Computed values

## Mg₁₄SiBi in Amm2, #38, neutral V_Mg defect (site 5 of 7), 32-atom simulation cell, with respect to the elemental phases
DFT-PBE results
remark: doubtful
formation enthalpy: 0.5 eV

## CsCl-type RuSi in Pm-3m, (110) surface, 12.5 Å film
WC results
remark: doubtful: it includes the strain energy of another functional's geometry
surface energy σ: 1.9 J m-2

## L12 CuPt3 in Pm-3m
DFT-PBE results
density of states within about 0.4 eV of the Fermi energy: 0.868 states/eV per atom

## ordered Hg₀.₅Zn₀.₅S in P3m1, #156, Al_Hg defect (site 2 of 3), site fraction 1/9
DFT-PBE results
remark: doubtful
total magnetization of the cell: 0.486 Bohr magnetons
max. atomic spin moment ms: 0.024 Bohr magnetons

## ordered In₀.₂₅Ga₀.₇₅Te in P3m1, #156, Sn_In defect, site fraction 1/4
PET-MAD-S 1.6 (machine-learned potential) results
remark: doubtful: it includes the strain energy of another functional's geometry
substitutional energy: 1.0 eV

## NaLiO in P6₃/mmc, #194, neutral V_Na defect, 24-atom simulation cell, with respect to the elemental phases
PBE+D3(BJ) results
remark: doubtful: it includes the strain energy of another functional's geometry
formation enthalpy: 2.8 eV

## Ti₃CN₂ in P-3m1, #164, neutral V_Ti defect (next to 3 C and 3 N), 24-atom simulation cell, with respect to the elemental phases
TPSS results
remark: doubtful: it includes the strain energy of another functional's geometry
formation enthalpy: 5.6 eV

## NaBS₂(010) slab in P2₁/c, #14, film thickness 8.2 Å
DFT-HSE06 results
valence band maximum below the vacuum level: 5.8 eV